r²SCAN+SOC predicts that GeP3 (space group R-3m) (r2SCAN structure) has a ballistic conductance per area (across the (0001) plane) of 0.405 ×10¹⁵ S/m², a ballistic conductance per area (across the (10-10) plane) of 0.293 ×10¹⁵ S/m², a ballistic conductance per area (across the (11-20) plane) of 0.301 ×10¹⁵ S/m² and a ballistic conductance per area (across the (10-11) plane) of 0.326 ×10¹⁵ S/m².
r²SCAN gives LuRe2 (space group P63/mmc) (r2SCAN structure) a ballistic conductance per area (across the (0001) plane) of 0.640 ×10¹⁵ S/m², a ballistic conductance per area (across the (10-10) plane) of 0.513 ×10¹⁵ S/m², a ballistic conductance per area (across the (11-20) plane) of 0.529 ×10¹⁵ S/m² and a ballistic conductance per area (across the (10-11) plane) of 0.583 ×10¹⁵ S/m².
GGA-PBEsol predicts that Hf1 Ni1 P1 (space group Pnma) (r²SCAN meta-GGA geometry, axes labelled c, a, b from longest to shortest) has a ballistic conductance per area (across the (001) plane) of 0.344 ×10¹⁵ S/m², a ballistic conductance per area (across the (100) plane) of 0.437 ×10¹⁵ S/m², a ballistic conductance per area (across the (010) plane) of 0.292 ×10¹⁵ S/m², a ballistic conductance per area (across the (110) plane) of 0.334 ×10¹⁵ S/m², a ballistic conductance per area (across the (101) plane) of 0.412 ×10¹⁵ S/m² and a ballistic conductance per area (across the (011) plane) of 0.309 ×10¹⁵ S/m².
HSE gives In1 Rh1 Y1 (space group P-62m) (r2SCAN-relaxed structure) a ballistic conductance per area (across the (0001) plane) of 0.454 ×10¹⁵ S/m², a ballistic conductance per area (across the (10-10) plane) of 0.322 ×10¹⁵ S/m², a ballistic conductance per area (across the (11-20) plane) of 0.327 ×10¹⁵ S/m² and a ballistic conductance per area (across the (10-11) plane) of 0.462 ×10¹⁵ S/m².